First-principles data

Q: What does harmonic transition-state theory on r2SCAN+rVV10//rev-vdW-DF2 give for *Rh(CH2CHCH2)3 → *Rh(CH2CHCH2)2(CH2CHCH) + *H on NH*-precovered Rh(111), 3.8 NH* nm⁻² (periodic surface cell of 1.57 square nanometres) (remark: the same calculation in rev-vdW-DF2 missed its lab check on clean surfaces' barriers; the slab's lower magnetic state isn't used; may be too fast, as any rise to the separated fragments isn't counted)?
A: The lg(k_fwd/s⁻¹) at 200 °C is 6.5, the lg(k_fwd/s⁻¹) at 300 °C is 7.7 and the lg(k_fwd/s⁻¹) at 400 °C is 8.6.

Q: What does harmonic transition-state theory on r2SCAN+rVV10//rev-vdW-DF2 give for the reaction RuCp2* + O* → Ru(cyclo[CCHCHCHCH])(Cp)* + OH* on Ru(0001) precovered with 10.1 O per nm² (periodic surface cell of 1.59 square nanometres) (remark: the same calculation in rev-vdW-DF2 missed its lab check on clean surfaces' barriers; includes a transfer of charge that depends on the cell, and is probably overstated; may be too fast, as any rise to the separated fragments isn't counted)?
A: The log10 of the forward rate constant in s⁻¹ at 200 °C, per site at unit coverages is 1.4, the log10 of the forward rate constant in s⁻¹ at 300 °C, per site at unit coverages is 3.2 and the log10 of the forward rate constant in s⁻¹ at 400 °C, per site at unit coverages is 4.5.

Q: What does harmonic transition-state theory on r2SCAN+rVV10//rev-vdW-DF2 give for the elementary step CCO* → C2* + O* on O-covered Mo(110) with 10.7 preadsorbed O atoms per nm² (periodic surface cell of 1.12 square nanometres) (remark: the same calculation in rev-vdW-DF2 missed its lab check on clean surfaces' barriers; the layer has a lower arrangement that the search missed; the barrier may be too high, as the path starts above the reactants' lowest state; the layer rearranges into a higher form than its reference, and a lower one may exist)?
A: The lg(k_fwd/s⁻¹) at 200 °C is -10.9, the lg(k_fwd/s⁻¹) at 300 °C is -7.1 and the lg(k_fwd/s⁻¹) at 400 °C is -4.3.

Q: What does harmonic transition-state theory on RPBE//rev-vdW-DF2 give for CH3CNCH* + O* -> CH2CNCH* + OH* on Ir (111)?
A: The log10 of the forward rate constant in s⁻¹ at 200 °C, per site at unit coverages is 1.3, the log10 of the forward rate constant in s⁻¹ at 300 °C, per site at unit coverages is 3.3, the log10 of the forward rate constant in s⁻¹ at 400 °C, per site at unit coverages is 4.7 and the log10(k_rev/s⁻¹) at 300 °C, per site at unit coverages is 6.2.

Task: estimate the harmonic transition-state theory on r2SCAN+rVV10//rev-vdW-DF2 result for bond cleavage in adsorbed HCO yielding CH* + O* on the Mo/Si termination of tetragonal MoSi2(110) (remark: the same calculation in rev-vdW-DF2 missed its lab check on barriers).
Answer: lg(k_fwd/s⁻¹) at 200 °C 8.5, lg(k_fwd/s⁻¹) at 300 °C 9.3, lg(k_fwd/s⁻¹) at 400 °C 9.9 and log10(k_rev/s⁻¹) at 300 °C, per site at unit coverages -5.1